Calculated properties

ωB97M-V//ωB97X-D3(BJ) run on gas-phase dissociative ionization e⁻ + InCl3(NMe3) → InCl2(NMe3)⁺ + Cl + 2 e⁻ (remark: not checked against measurements) finished: thermochemical onset at 0 K = 10.81 eV
PBE0-D3(BJ)//ωB97X-D3(BJ) run on gas-phase ion-pair formation e⁻ + Ru(acac)2 → Ru(acac)⁺ + acac⁻ + e⁻, acac: acetylacetonato (remark: not checked against measurements) finished: thermochemical onset at 0 K = 8.25 eV
r²SCAN-D4//ωB97X-D3(BJ) run on gas-phase dissociative ionization e⁻ + Sc(SiMe3)Cl2 → Sc(SiMe3)Cl⁺ (rearranged) + Cl + 2 e⁻ (remark: not checked against measurements) finished: thermochemical onset at 0 K = 10.98 eV
r²SCAN-D4//ωB97X-D3(BJ) run on gas-phase dissociative electron attachment e⁻ + Te(OH)(OMe) → Te(OMe) + OH⁻ (remark: not checked against measurements) finished: thermochemical onset at 0 K = 1.15 eV
r²SCAN-D4//ωB97X-D3(BJ) run on gas-phase dissociative electron attachment e⁻ + C5Me5 → C10H14 (SMILES C=C1C(C)=C(C)C(C)=C1C) + H⁻, parent molecule: pentamethylcyclopentadienyl radical (remark: not checked against measurements) finished: thermochemical onset at 0 K = 1.64 eV
r²SCAN-D4//ωB97X-D3(BJ) run on gas-phase dissociative electron attachment e⁻ + MoCl3(NEt2) → MoCl2(NEt2) + Cl⁻ (remark: not checked against measurements) finished: thermochemical onset at 0 K = 0.04 eV
PBE0-D3(BJ)//ωB97X-D3(BJ) run on MoOS⁻ formation by electron attachment to gas-phase MoO2S with loss of a neutral oxygen atom (remark: not checked against measurements) finished: thermochemical onset at 0 K = 3.25 eV
r²SCAN-D4//ωB97X-D3(BJ) run on gas-phase dissociative electron attachment e⁻ + BCl2(SMe) → BCl2⁻ + SMe (remark: not checked against measurements) finished: thermochemical onset at 0 K = 3.13 eV
B2GP-PLYP-D3(BJ)//ωB97X-D3(BJ) run on dissociative electron ionisation of isolated Ru(NH2) (products: Ru⁺, NH2, 2 e⁻) (remark: not checked against measurements; an atom's spin-orbit lowering may be too small) finished: thermochemical onset at 0 K = 9.79 eV
r²SCAN-D4//ωB97X-D3(BJ) run on gas-phase dissociative ionization e⁻ + ZnCl(Me-amd) → Zn(Me-amd)⁺ + Cl + 2 e⁻, Me-amd: N,N'-dimethylacetamidinato (remark: not checked against measurements) finished: thermochemical onset at 0 K = 11.28 eV
B2GP-PLYP-D3(BJ)//ωB97X-D3(BJ) run on the gas-phase ion-pair formation e⁻ + AlH2(CF3) → AlH(CF3)⁺ (rearranged) + H⁻ + e⁻ (remark: not checked against measurements) finished: thermochemical onset at 0 K = 9.08 eV
r²SCAN-D4//ωB97X-D3(BJ) run on appearance of I⁺ from gaseous TeI3 under electron impact (co-products: TeI2 + 2 e⁻) (remark: not checked against measurements) finished: thermochemical onset at 0 K = 11.29 eV
B2GP-PLYP-D3(BJ)//ωB97X-D3(BJ) run on gas-phase ion-pair formation e⁻ + NiCl2(NHMe2) → NiCl(NHMe2)⁺ + Cl⁻ + e⁻ (remark: not checked against measurements) finished: thermochemical onset at 0 K = 7.38 eV
PBE0-D3(BJ)//ωB97X-D3(BJ) run on gas-phase dissociative electron attachment e⁻ + SnCp(OH) → Sn(OH)⁻ + Cp (remark: not checked against measurements) finished: thermochemical onset at 0 K = 1.76 eV
r²SCAN-D4//ωB97X-D3(BJ) run on gas-phase dissociative ionization e⁻ + CuCp(N2) → CuCp + N2⁺ + 2 e⁻ (remark: not checked against measurements) finished: thermochemical onset at 0 K = 17.17 eV
B2GP-PLYP-D3(BJ)//ωB97X-D3(BJ) run on gas-phase DEA channel AlCl2(NH2) + e⁻ → AlCl2⁻ + NH2 (remark: not checked against measurements) finished: thermochemical onset at 0 K = 2.29 eV
PBE0-D3(BJ)//ωB97X-D3(BJ) run on gas-phase dissociative ionization e⁻ + PtMe → Pt⁺ + CH3 + 2 e⁻ (remark: not checked against measurements) finished: thermochemical onset at 0 K = 11.95 eV
ωB97M-V//ωB97X-D3(BJ) run on gas-phase dissociative electron attachment e⁻ + ZnEt2(SMe2) → ZnEt(SMe2) + C2H5⁻ (remark: not checked against measurements) finished: thermochemical onset at 0 K = 3.14 eV
r²SCAN-D4//ωB97X-D3(BJ) run on gas-phase dissociative electron attachment e⁻ + Si(SiMe3)F3 → SiF3⁻ + SiMe3 (remark: not checked against measurements) finished: thermochemical onset at 0 K = 1.32 eV
CCSD(T)//ωB97X-D3(BJ) run on dissociative electron ionisation of isolated ZrF(OH)2 (products: ZrF(OH), OH⁺, 2 e⁻) (remark: not checked against measurements; a ground state's spin is unsure) finished: thermochemical onset at 0 K = 18.73 eV
PBE0-D3(BJ)//ωB97X-D3(BJ) run on gas-phase ion-pair formation e⁻ + AlH3(PMe3) → AlH3⁻ + PMe3⁺ + e⁻ (remark: not checked against measurements) finished: thermochemical onset at 0 K = 8.33 eV
PBE0-D3(BJ)//ωB97X-D3(BJ) run on the gas-phase dissociative ionization e⁻ + CoCp(C2H4) → CoCp + C2H4⁺ + 2 e⁻ (remark: not checked against measurements) finished: thermochemical onset at 0 K = 12.10 eV
r²SCAN-D4//ωB97X-D3(BJ) run on electron-induced heterolytic cleavage CHF2CF2 → C2HF3⁺ + F⁻ in the gas phase, parent molecule: 1,1,2,2-tetrafluoroethyl radical (remark: not checked against measurements) finished: thermochemical onset at 0 K = 9.11 eV
r²SCAN-D4//ωB97X-D3(BJ) run on gas-phase dissociative ionization e⁻ + HfH(NMe2)2 → Hf(NMe2)2⁺ + H + 2 e⁻ (remark: not checked against measurements) finished: thermochemical onset at 0 K = 8.77 eV
CCSD(T)//ωB97X-D3(BJ) run on dissociative electron ionisation of an isolated GeCl3Br molecule into GeCl2Br⁺, atomic chlorine and 2 outgoing electrons (remark: not checked against measurements) finished: thermochemical onset at 0 K = 12.08 eV
PBE0-D3(BJ)//ωB97X-D3(BJ) run on process CoF(g) + e⁻ → Co⁺(g) + F(g) + 2e⁻ (remark: not checked against measurements; a ground state's spin is unsure) finished: thermochemical onset at 0 K = 12.15 eV
PBE0-D3(BJ)//ωB97X-D3(BJ) run on gas-phase ion-pair formation e⁻ + InMe(SMe) → In(SMe)⁺ + CH3⁻ + e⁻ (remark: not checked against measurements) finished: thermochemical onset at 0 K = 8.77 eV
B2GP-PLYP-D3(BJ)//ωB97X-D3(BJ) run on the gas-phase dissociative ionization e⁻ + ZrCl3(OPh) → ZrCl2(OPh)⁺ + Cl + 2 e⁻ (remark: not checked against measurements) finished: thermochemical onset at 0 K = 12.11 eV
PBE0-D3(BJ)//ωB97X-D3(BJ) run on formation of the NO⁺/OH⁻ ion pair in electron collisions with free HONO molecules, parent molecule: nitrous acid (remark: not checked against measurements) finished: thermochemical onset at 0 K = 10.08 eV
r²SCAN-D4//ωB97X-D3(BJ) run on the gas-phase dissociative ionization e⁻ + GaH(OH) → Ga(OH)⁺ + H + 2 e⁻ (remark: not checked against measurements) finished: thermochemical onset at 0 K = 10.70 eV
r²SCAN-D4//ωB97X-D3(BJ) run on gas-phase dissociative electron attachment e⁻ + TiCl3(OMe) → TiCl3⁻ + OCH3 (remark: not checked against measurements) finished: thermochemical onset at 0 K = 2.32 eV
PBE0-D3(BJ)//ωB97X-D3(BJ) run on gas-phase ion-pair formation e⁻ + Ge(CH2Ph)Cl3 → GeCl3⁻ + CH2Ph⁺ + e⁻ (remark: not checked against measurements) finished: thermochemical onset at 0 K = 6.27 eV